| formula | case | theory | remark | absorption-edge upshift ΔE (undoped host + jellium, same electron concentration n) [eV] | electron optical effective mass (undoped host, same electron concentration, jellium background) [m_e] | unscreened Drude plasma energy with the dopants replaced by jellium at the same free-electron density [eV] |
|---|---|---|---|---|---|---|
| I-doped cubic ZnS (F-43m) with 3.12% of the S sites substituted (8.0×10²⁰ cm⁻³) | neutral dopants in a periodic supercell, undoped r2SCAN lattice parameters, without SOC | LAK on r2SCAN geometries | the same calculation in HSE06 missed its lab check; the sampled k-points may miss some valleys | 1.039 | 0.462 | 1.54 |